formula & space group & case & theory & remark & work function φ [eV] \\
\hline
Au2SnSb & R-3m & (10-10) surface, 11.7 Å film & DFT (r2SCAN) & - & 4.6 \\
InPd$_2$SnSr & - & thin film exposing the (100) face, approximately 9 Å thick, indexed in the ordered unit cell, with Si on the outermost Sn sites & DFT (PBEsol) & - & 3.7 \\
(0 0 1)-oriented tetragonal CuLi$_2$Sn$_2$ surface & #141 & slab thickness = 9.6 Å & hybrid DFT (HSE06) & - & 3.9 \\
NbW & Cmmm & (010) surface, 9.1 Å film & DFT (PBEsol) & - & 4.7 \\
C$_5$Hf$_4$Ti & - & thin film exposing the (100) face, parent-cubic {310} orientation, with a thickness of about 7 Å & SOGGA & - & 3.6 \\
(1 1 0)-oriented cubic H$_6$K$_3$Re surface & #225 & slab thickness = 6.0 Å & optB88-vdW & - & 1.9 \\
Co7Ga3 & C2/m & (100) surface, 11.3 Å film & optPBE-vdW & doubtful: the cells may differ in a second way, such as a distortion that only some of them made, so their differences needn't come from the stated change & 4.8 \\
CF$_2$Ti$_2$ & - & V$_\text{C}^{×}$ center in a sheet, supercell of 45 atoms & DFT (PBEsol) & - & 4.6 \\